Computed values

band alignment (HSE06, as a correction to r2SCAN+rVV10) predicts that the (11-1) surface of Be2Ge2AsP3 (C2) has a limiting margin for splitting neutral water by HSE06 at the most stable face of -0.13 eV.
band alignment (HSE06, as a correction to r2SCAN+rVV10) predicts that a (110)-oriented AgCd₂AlTe₄ surface (I4̄2m) has a limiting margin for splitting neutral water by HSE06 at the most stable face of 0.29 eV.
band alignment (HSE06, as a correction to r2SCAN+rVV10) gives a (110)-oriented chalcopyrite copper gallium telluride surface (against: water) a limiting margin for splitting neutral water by HSE06 at the most stable face of -0.11 eV.